DFT results

1. single Pt-for-Ti substitution 1.0 Å under the terminating Si plane of C54 TiSi2(111), axes a < b < c: rev-vdW-DF2 (remark: the clean surface is partly reconstructed) vertical offset of Pt above the highest atoms of the clean substrate -1.18 angstrom, Pt displacement from the ideal lattice site 0.24 angstrom, Pt–Si NN distance 2.46 angstrom, QTAIM charge of Pt -1.32 e, maximum host-atom displacement Δr_max 0.25 angstrom